Calculated properties

## Ag2YLu4Na3O10 (space group R-3m)
DFT-HSE06 results
calculated energy gap: 4.06 eV

## potassium aluminum tungstate (space group P-3m1)
DD-r2SCANH with spin-orbit coupling results
calculated energy gap: 8.28 eV

## La2Sr2Se5 (space group P-3m1)
G0W0 with spin-orbit coupling results
calculated energy gap: 3.36 eV

## Mo3CdCuNa3O12 (space group Ia-3)
DFT-HSE06 results
calculated energy gap: 2.37 eV